Computed values

[DFT (LDA)] MgIrRuNiC in Pmmm, #47: elastic Debye temperature θD = 478.7 K
[MACE-MPA-0 (machine-learned potential)] CoNiCu in P3m1: elastic Debye temperature θD = 444.8 K
[PET-OMAD-S (machine-learned potential)] In4AlPAs4 in Imm2, #44: elastic Debye temperature θD = 255.9 K
[DFT-PBEsol] WAs in Pnma, #62, on the lattice of WP: elastic Debye temperature θD = 414.8 K
[DFT-PBEsol] HgMoIr2 in P4/mmm: elastic Debye temperature θD = 313.9 K
[DFT-PBEsol] In3AlP2As2 in P3m1, #156: elastic Debye temperature θD = 287.4 K
[DFT-PBEsol] CsTlIn2Cl4 in P2/m, #10: elastic Debye temperature θD = 126.9 K
[DFT-r2SCAN] V3In in P4/mmm, #123: elastic Debye temperature θD = 429.0 K
[DFT-PBEsol] CsSrP in P4/nmm, #129: elastic Debye temperature θD = 153.6 K
[DFT-r2SCAN] Cd2Be2SeTe3 in P3m1: elastic Debye temperature θD = 205.6 K
[DFT-PBEsol] Au2PbGa2 in P63/mmc (remark: doubtful): elastic Debye temperature θD = 148.5 K
[DFT-PBEsol] MnCo2In in Fm-3m, #225, on the lattice of MnCo2Al: elastic Debye temperature θD = 480.1 K
[DFT-PBEsol] BaVO3 in P21/m, #11: elastic Debye temperature θD = 342.9 K
[DFT (LDA)] ordered Si0.5Sn0.5 in P3m1, #156: elastic Debye temperature θD = 337.0 K
[DFT-HSE06] CaZnAs in C2/m, #12: elastic Debye temperature θD = 296.1 K
[DFT (LDA)] RbMg3CdP3 in Pmm2: elastic Debye temperature θD = 293.1 K
[vdW-DF3-opt2] Ba2SrCl6 in P-62m, #189: elastic Debye temperature θD = 244.2 K
[DFT-PBEsol] Pd3Cu3Sn2 in Pmmm, #47: elastic Debye temperature θD = 263.0 K
[DFT-r2SCAN] Pd3Ag2Cu2 in C2/m, #12: elastic Debye temperature θD = 271.1 K
[DFT-r2SCAN] GeSeO in P31, #144: elastic Debye temperature θD = 259.0 K
[DFT-PBEsol] Ca3LuNP2 in Immm, #71: elastic Debye temperature θD = 425.2 K
[PET-OMAD-S (machine-learned potential)] Y4IrTe3 in Cmmm, Imma order: elastic Debye temperature θD = 228.0 K
[DFT-r2SCAN] niobium monotelluride in P63/mmc, #194: elastic Debye temperature θD = 343.2 K
[DFT-r2SCAN] FrAg2CuTe2 in C2/m, #12, on the lattice of FrAg2CuSe2: elastic Debye temperature θD = 122.5 K
[DFT-HSE06] VFeGa in I4mm, #107: elastic Debye temperature θD = 441.3 K
[DFT-r2SCAN] Ba4Au2AsP in P2/m, #10: elastic Debye temperature θD = 158.1 K
[DFT-PBEsol] Zr4Ta4SiGe3 in Pm, #6: elastic Debye temperature θD = 381.2 K
[DFT-PBEsol] ordered AlSe0.5S0.5 in P2/m, #10: elastic Debye temperature θD = 252.1 K
[MACE-MPA-0 (machine-learned potential)] cubic perovskite cesium zinc trifluoride: elastic Debye temperature θD = 314.9 K
[DFT-r2SCAN] CaB2Se4 in Cccm, #66: elastic Debye temperature θD = 311.1 K
[BEEF-vdW] TiMn in P4/nmm (remark: doubtful: it relaxed to a cell whose proportions differ from the given one's by over 8%): elastic Debye temperature θD = 400.9 K
[DFT-r2SCAN] CsHg2GaTe4 in I222: elastic Debye temperature θD = 107.8 K